Calculated properties

Al2O3/Al0.25Ga0.75N(0001), Al atom (bonded to 3 N at 1.87 to 1.93 Å; 1.9 Å from the defect's centre; 3.5 Å into the Al0.25Ga0.75N from the interface at the Ga face (0001) of Al0.25Ga0.75N) at an N vacancy (charge 0; spin moment 1 μB; 4.0 Å into the Al0.25Ga0.75N from the interface at the Ga face (0001) of Al0.25Ga0.75N) in a stack by PBEsol ΔSCF on HSE06 geometries (remark: atoms' shifts narrowly missed their lab check; one small model of the interface; the glass has partly ordered; includes a move of the unpaired electrons, which photoemission may not show; the frozen core made Al's shifts 12% off in test molecules) => final-state contribution to the Al 2p core-level shift relative to the same atom without the defect -0.59 eV